compound & symmetry & case & theory & remark & result & measured \\
\hline
orthorhombic Ga1 In1 P1 Sb1 & Pmm2, No. 25 & - & DFT-r2SCAN & - & a 4.226 Å; lattice parameter b 4.251 Å; unit-cell edge length c 12.07 Å; mass density 5.165 g/cm3; average nearest-neighbor distance 2.568 Å; minimum nearest-neighbour distance 2.447 Å & - \\
RhNiCuZn & F-43m & - & HSEsol & - & density of states within about 0.4 eV of the Fermi energy 0.610 states/eV per atom & - \\
orthorhombic Pd6 S1 Se1 & Amm2, No. 38 & - & DFT-PBEsol & - & density of states within about 0.4 eV of the Fermi energy 0.566 states/eV per atom & - \\
orthorhombic Ge1 Sc2 Si1 Ti2 & Imma, No. 74 & - & DFT-PBEsol & - & computed E$_g$ 0.00 eV & - \\
Cd3HgS4 & P-43m & Cu substituting for Cd, 1 in 12 & DFT-HSE06 & - & computed largest eigenvalue gap in the neighborhood of the Fermi level 1.427 eV; computed occupied-unoccupied gap 0.000 eV & - \\
trigonal Al2 Se3 & P3m1, No. 156 & - & r2SCAN+D3(BJ) & - & computed minimum direct energy gap 2.305 eV & Al2 Se3 (defect wurtzite, P63mc): band gap = 3.1 eV (300 K) \\
trigonal Mn2 O6 Zn1 & P$\bar{3}$1m, No. 162 & neutral vacant Mn site (VMn), 27-atom cell, μ$_i$ = μ$_i$(pure element) & DFT-HSE06 & doubtful: it includes the strain energy of another functional's geometry & E$_f$ 11.23 eV & - \\
trigonal Al1 N6 Nb1 W4 & P3m1, No. 156 & Mo substitutional on W (MoW) (site 4 of 4), doped with 25% molybdenum & MS2 & - & density of states within about 0.4 eV of the Fermi energy 0.591 states/eV per atom & - \\